Relaxed structures from a DFT study of the gas-phase protolysis RuHCl3 + H2 → RuH2Cl2 + HCl

They can include metastable forms and fragments. Learned potentials proposed many of the starting structures.

The products' complex (3 Cl, 3 H and 1 Ru atoms, singlet), relaxed in ωB97X-D3(BJ):
7
pbc="F F F"
Ru 0.362 0.431 -0.364
Cl 1.015 2.561 -0.327
Cl 0.431 -0.363 1.763
Cl 0.137 -1.985 -0.82
H -1.166 0.479 -0.794
H 0.246 -2.143 0.48
H -1.024 1.02 0.063
